DFT results

[r²SCAN] double perovskite Ba₂ScNbO₆ (No. 225), temperature: 600 K: cubic-to-harmonic force ratio in percent at classical thermal displacements = 20, 4ph percentage of the scattering rate of heat-carrying modes = 15, percentage of κ_lat carried by phonon coherences = 18
[r²SCAN] ZnO (P63mc), at 300 K: cubic-to-harmonic force ratio in percent at classical thermal displacements = 22, 4ph percentage of the scattering rate of heat-carrying modes = 13, percentage of κ_lat carried by phonon coherences = 2
[r²SCAN] orthorhombic Sr₂Bi₂O₅ (No. 62), temperature: 600 K: cubic-to-harmonic force ratio in percent at classical thermal displacements = 27, 4ph percentage of the scattering rate of heat-carrying modes = 12, percentage of κ_lat carried by phonon coherences = 22
[r2SCAN+U] tetragonal FeHfSbO₆ (No. 102), temperature: 300 K: cubic-to-harmonic force ratio in percent at classical thermal displacements = 13, 4ph percentage of the scattering rate of heat-carrying modes = 3, percentage of κ_lat carried by phonon coherences = 4
[r²SCAN] tetragonal AgCu₂SbS₄ (No. 121), temperature: 300 K: cubic-to-harmonic force ratio in percent at classical thermal displacements = 26, 4ph percentage of the scattering rate of heat-carrying modes = 30, percentage of κ_lat carried by phonon coherences = 9
[r²SCAN] SrSn(PO4)2 (C2/c), at 300 K: cubic-to-harmonic force ratio in percent at classical thermal displacements = 13, 4ph percentage of the scattering rate of heat-carrying modes = 11, percentage of κ_lat carried by phonon coherences = 12
[r²SCAN] hexagonal La₃BeSbS₇ (No. 173), temperature: 300 K: cubic-to-harmonic force ratio in percent at classical thermal displacements = 19, 4ph percentage of the scattering rate of heat-carrying modes = 5, percentage of κ_lat carried by phonon coherences = 18
[r²SCAN] SrZnSbF (P4/nmm), at 300 K (remark: These force constants put the top of the spectrum at 290 cm⁻¹, where frozen waves give 316, so the fit is doubtful): cubic-to-harmonic force ratio in percent at classical thermal displacements = 25, 4ph percentage of the scattering rate of heat-carrying modes = 14, percentage of κ_lat carried by phonon coherences = 5
[r²SCAN] stannite-type Cu₂MgSnSe₄, temperature: 300 K: cubic-to-harmonic force ratio in percent at classical thermal displacements = 22, 4ph percentage of the scattering rate of heat-carrying modes = 18, percentage of κ_lat carried by phonon coherences = 2
[r2SCAN+U] trigonal CoPdTeO₆ (No. 163), temperature: 600 K: cubic-to-harmonic force ratio in percent at classical thermal displacements = 17, 4ph percentage of the scattering rate of heat-carrying modes = 10, percentage of κ_lat carried by phonon coherences = 7
[r²SCAN] hexagonal RbCr₃S₃ (No. 176), temperature: 600 K: cubic-to-harmonic force ratio in percent at classical thermal displacements = 29, 4ph percentage of the scattering rate of heat-carrying modes = 23, percentage of κ_lat carried by phonon coherences = 8
[r²SCAN] cubic ZnIr₂Se₄ (No. 227), temperature: 600 K: cubic-to-harmonic force ratio in percent at classical thermal displacements = 20, 4ph percentage of the scattering rate of heat-carrying modes = 8, percentage of κ_lat carried by phonon coherences = 2
[r2SCAN+U] Ca2MoO4 (Pbca), at 300 K: cubic-to-harmonic force ratio in percent at classical thermal displacements = 16, 4ph percentage of the scattering rate of heat-carrying modes = 5, percentage of κ_lat carried by phonon coherences = 11
[r²SCAN] orthorhombic SrSc₂S₄ (No. 62), temperature: 300 K: cubic-to-harmonic force ratio in percent at classical thermal displacements = 17, 4ph percentage of the scattering rate of heat-carrying modes = 5, percentage of κ_lat carried by phonon coherences = 9
[r2SCAN+rVV10] SrCa2SnSe4 (P2/m), at 300 K: cubic-to-harmonic force ratio in percent at classical thermal displacements = 20, 4ph percentage of the scattering rate of heat-carrying modes = 19, percentage of κ_lat carried by phonon coherences = 15
[r2SCAN+rVV10] orthorhombic ordered InAs₀.₂₅P₀.₇₅ (No. 38), temperature: 300 K: cubic-to-harmonic force ratio in percent at classical thermal displacements = 18, 4ph percentage of the scattering rate of heat-carrying modes = 30, percentage of κ_lat carried by phonon coherences = 0.00